Calculated properties

compound, method, O adsorption energy at 1/4 ML [eV], change in work function at 1/4 ML [eV]
oxygen on a monolayer of Pt on Pd(111) at +5% strain, "BEEF-vdW (VASP, free layers: 2, k points: 18, layers: 4)", -1.47, 0.11